| crystal | space group | case | functional | remark | highest optical phonon frequency at Γ [cm^-1] |
|---|---|---|---|---|---|
| NaLiHgF6 | P312 | - | GGA-PBEsol | without LO-TO splitting | 448 |
| tetragonal TaPd | P4/nmm, No. 129 | - | r²SCAN | without LO-TO splitting | 197 |
| orthorhombic SnC₅Si₂ | Amm2, No. 38 | - | r²SCAN | without LO-TO splitting | 1180 |
| tetragonal Ba₄Ge₃O₁₀ | I4/mmm, No. 139 | +1.5% uniaxial strain along [110] | PET-MAD-S 1.6+D3(BJ) (machine-learned potential) | without LO-TO splitting | 625 |
| LiScAgAl | F-43m | - | MACE-MPA-0 (machine-learned potential) | without LO-TO splitting | 360 |
| cubic ordered Hf₀.₅Zr₀.₅Co₂ | F4̄3m, No. 216 | - | HSE | without LO-TO splitting | 325 |
| monoclinic CaTl₂Cl₄ | C2/m, No. 12 | - | SevenNet-l3i5 (machine-learned potential) | without LO-TO splitting | 216 |
| monoclinic AsNO | Cc, No. 9 | - | r²SCAN | without LO-TO splitting | 1010 |
| triclinic IBr₃ | P1̄, No. 2 | - | r²SCAN+D3(BJ) | without LO-TO splitting | 226 |
| tetragonal AgCuIn₂Te₄ | I4̄, No. 82 | - | PBE0 | without LO-TO splitting | 173 |
| In4Al4NAs7 | R3m | - | PET-MAD-S 1.6 (machine-learned potential) | without LO-TO splitting | 711 |
| monoclinic CdSbP | C2, No. 5 | +1.5% uniaxial strain along [100] | DFT-LDA | without LO-TO splitting | 422 |
| monoclinic Pb₃SnS₄ | C2/m, No. 12 | - | GGA-PBEsol | without LO-TO splitting | 232 |
| trigonal Cd₆S₂Se₃Te | P3m1, No. 156 | - | PET-OMat-S (machine-learned potential) | without LO-TO splitting | 266 |
| TiSi3C4 | P3m1 | - | GGA-PBEsol | without LO-TO splitting | 853 |
| orthorhombic MgZn₂Se₃ | Cmc2₁, No. 36 | on the lattice of MgZn2S3 | r²SCAN | without LO-TO splitting | 361 |